Calculated properties

Ag₃(AsO₄)₂ (space group P1̄, no. 2) by r2SCAN => magnetisation 0.064 T, spin polarisation at Fermi level -98 %
Ca₂ScUO₆ (space group P2₁/c, no. 14) by r2SCAN+U shifted to the HSE06 gap => refractive index at long wavelengths 1.99, electronic permittivity 3.95, refractive index at 589 nm 2.03, birefringence at long wavelengths 0.019, birefringence at 589 nm 0.020, Abbe number 37
MoNi₁₂Ge₃ (space group P4/mmm, no. 123) by r2SCAN => nearest neighbours (Ni–Ge) 2.46 Å, nearest neighbours (Ni–Ni) 2.50 Å, nearest neighbours (Mo–Ni) 2.51 Å
FeTe₃O₇Br (space group P2₁/c, no. 14) by r2SCAN+U => nearest neighbours (Fe–O) 1.86 Å, nearest neighbours (Te–O) 1.87 Å, nearest neighbours (Te–Br) 3.16 Å
RbTl3Br4 (space group Cmmm) by r2SCAN+rVV10 => electron mass (along c) 0.29 m_e, electron mass (along a) 0.29 m_e, electron mass (along b) 0.99 m_e
NiV₂S₆ (space group C2/m, no. 12) by r2SCAN+rVV10 => colour CIELAB (L*) 69, colour CIELAB (a*) 2, colour CIELAB (b*) 1, colour CIELAB (C*) 3
CaMg₂Ru (space group Cmcm, no. 63) by r2SCAN => plasma frequency 3.67 eV, rms Fermi velocity 5.10 ×10⁵ m/s, resistivity times mean free path 19.8 ×10⁻¹⁶ Ω m², lowest plasma frequency 3.16 eV, highest plasma frequency 4.07 eV, resistivity times mean free path along best axis 18.0 ×10⁻¹⁶ Ω m²
LiSbO₃ (lithium antimonate) (space group Pnna, no. 52) by r2SCAN shifted to the HSE06 gap => onset of direct absorption at 1 per μm 4.87 eV, calculated onset above band gap 0.59 eV, onset of direct absorption at 10 per μm 5.61 eV, direct absorption at 589 nm 0.00 per μm, efficiency of an ideal solar cell 0.5 μm thick by direct absorption 0.0 %
Ca₃MgTe₄ (space group P4/mmm, no. 123) by r2SCAN+rVV10 => mean Bader basin volume (Ca) 14.4 Å³, mean Bader basin volume (Mg) 7.6 Å³, mean Bader basin volume (Te) 48.4 Å³
La₂Ag₂Sn (space group P4/mbm, no. 127) by r2SCAN => width of hyperbolic range 0.00 eV, mean interband ε2 from 800 to 2500 nm 34
RbKSeO₃ (space group P3̄m1, no. 164) by r2SCAN => field gradient Vzz (Rb) 1.43 ×10²¹ V/m², field gradient's asymmetry (Rb) 0.00, quadrupole coupling size (Rb) 4.61 MHz, highest NQR line (Rb) 2.31 MHz, field gradient Vzz (Se) -32.7 ×10²¹ V/m², field gradient's asymmetry (Se) 0.00
ordered K₀.₇₅Li₀.₂₅Si (space group Pnma, no. 62) by r2SCAN => hydrostatic bulk modulus 19.9 GPa